Calculated properties

Compound  Case  Functional  Remark  ¹⁷O quadrupolar coupling constant C_Q [MHz]
low-density amorphous structure of InGaZnO<sub>4</sub> at 5.53 grams per cubic centimetre  O atom (bonded to 1 In, 1 Ga and 1 Zn; 3.21 Å from the defect) at an O vacancy holding two H (charge +2; as one H on metal and a hydroxyl; the missing O was bonded to 2 In and 2 Zn; nearest metals In at 1.9 Å, In at 2.1 Å, Zn at 2.4 Å, Zn at 3.1 Å and Ga at 3.6 Å)  LAK on r2SCAN geometries  such values missed their lab check; a learned potential made the glass; the sign means little, as η is near 1  -3.37